First-principles data

With HISS, we obtain for the (110) surface of PdCuZnAl [P4mm] (10.7 Å film) a WF of 4.74 eV. With SG4, we obtain for the (110) surface plane of tetragonal Zr4AuAg [P4/mmm] (9.2 Å film) a WF of 3.65 eV. Calculations on the (100) surface plane of monoclinic Fe2Pt2PdNi2 [C2/m] (8.1 Å film) with DFT (PBEsol) yield a WF of 4.64 eV. With SG4, we obtain for the (001) surface plane of orthorhombic MgY2 [Cmcm] (13.5 Å film) a WF of 3.38 eV. Calculations on the (100) surface plane of monoclinic Pd5Sn [C2/m] (16.5 Å film) with r2SCAN meta-GGA yield a WF of 4.54 eV. Calculations on a (10-10) film of TiNbNi2Zn2 (about 15 Å thick, with Co for the outermost Ni) with DFT (PBEsol) yield a WF of 4.77 eV. With HSE06 hybrid DFT, we obtain for the (101) surface plane of tetragonal ordered Hf2Ge0.5Si0.5 [P4/mcc] (4.1 Å film) a WF of 3.67 eV. With r2SCAN+SOC, we obtain for the (11-20) surface plane of rhombohedral La2PTe [R3m] (8.5 Å film) a WF of 2.75 eV. With r2SCAN+SOC, we obtain for the (10-10) surface plane of hexagonal ScAuIn [P-62m] (11.0 Å film) a WF of 4.50 eV. With OFR2, we obtain for the (110) surface plane of tetragonal Ir3Rh2 [I4/mmm] (7.6 Å film) a WF of 5.39 eV. With r2SCAN meta-GGA, we obtain for the (110) surface of PbNbF6 [Fm-3m] (9.4 Å film) a WF of 3.23 eV. With DFT-LDA, we obtain for the (101) surface of Rh4CoAl5 [P4/mmm] (11.6 Å film) a WF of 3.88 eV.